Calculated properties

Formula  Method  Remark  Result
tetragonal SnO₂(100) with an orthorhombic MgSiN₂(100) overlayer  r2SCAN+rVV10 with HSE06 band edges  -  VBO (MgSiN₂ relative to SnO₂) 1.20 eV; CBO (MgSiN₂ relative to SnO₂) 3.93 eV
cubic CdS(110) with a cubic Gd₂Sn₂O₇(110) overlayer  r2SCAN+rVV10 with HSE06 band edges  4f levels left out  VBO (Gd₂Sn₂O₇ relative to CdS) -0.806 eV; CBO (Gd₂Sn₂O₇ relative to CdS) 1.64 eV